With RPBE on rescaled r²SCAN geometries, we obtain for a chlorine interstitial in wolfram in Im-3m, No. 229 (most favorable position, Cl 4-fold coordinated by W, with respect to Cl in gaseous Cl2) (remark: not checked against measurements) a solution energy without ZPE correction of 8.31 eV and an energy of dissolution (r2SCAN ZPVE included) of 8.38 eV.

With r2SCAN, we obtain for a ruthenium interstitial in molybdenum monocarbide in P-6m2, No. 187 (remark: not checked against measurements) a solution energy of Ru relative to bulk Ru of 9.06 eV.